Formula; Case; Functional; Remark; Isotropic ¹³⁹La hyperfine coupling a [MHz]; Axial ¹³⁹La hyperfine coupling b (A∥ = a + 2b) [MHz]
hexagonal La2O3; Vac(O)-Si(La), charge +2, spin 1/2, on the O site with 6 La at a mean 2.73 Å, about Cs symmetry, nucleus: La with 6 O at 2.33 to 2.66 Å, 3.85 Å from the atom with the most spin, mean of 2 alike; HSE06; the isotropic part lacks core polarization; 186; 25.0